Simulation summary

1. CdCl2-type nickel dichloride (No. 166), sheet, 1L: PBE+D3(BJ) conduction band minimum below the vacuum level 5.4 eV
2. Ga5P2As3(100) surface (No. 44), slab thickness = 3.9 Å: GGA-PBE conduction band minimum below the vacuum level 3.5 eV
3. Al2AsSb(11-20) surface (No. 160), slab thickness = 8.5 Å: HSE06@PBE conduction band minimum below the vacuum level 3.9 eV
4. Ge5SSeTe3(010) surface (No. 8), slab thickness = 6.2 Å: HSE conduction band minimum below the vacuum level 4.2 eV
5. gallium monosulfide (GaS), sheet: vdW-DF2 conduction band minimum below the vacuum level 4.1 eV
6. TiAsI (No. 156), sheet, layer count 2: rev-vdW-DF2 (remark: doubtful) conduction band minimum below the vacuum level 5.5 eV
7. orthorhombic magnesium silicon nitride(100) surface (No. 33), slab thickness = 13.3 Å: GGA-PBE conduction band minimum below the vacuum level 2.6 eV
8. GST-124 (GeSb2Te4) (No. 160), sheet, 1L: HSE (remark: doubtful) conduction band minimum below the vacuum level 4.8 eV
9. boron nitride (BN) (No. 187), sheet, layer count 3: LDA conduction band minimum below the vacuum level 1.8 eV [observed: BN (cubic, F-43m): electron affinity = -0.3 eV]
10. silicon dioxide (SiO2), (0001) film, approximately 9 Å thick, with S on the outermost O sites: HSE06@PBE conduction band minimum below the vacuum level 3.7 eV
11. AlBN2(11-20) surface (No. 156), slab thickness = 7.1 Å: GGA-PBE conduction band minimum below the vacuum level 2.5 eV
12. phenacite-type germanium(IV) nitride(0001) surface, slab thickness = 7.8 Å: GGA-PBEsol conduction band minimum below the vacuum level 5.2 eV
13. AlInP2(11-20) surface (No. 156), slab thickness = 8.0 Å: HSE conduction band minimum below the vacuum level 3.6 eV
14. indium(II) sulfide (InS) (No. 12), sheet, layer count 3: HSE06@PBE conduction band minimum below the vacuum level 3.7 eV
15. CdMgSe2(110) surface (No. 122), slab thickness = 17.0 Å: PBE+D3 conduction band minimum below the vacuum level 4.1 eV
16. Sn2Ge2SeS3, sheet: rev-vdW-DF2 (remark: doubtful) conduction band minimum below the vacuum level 4.2 eV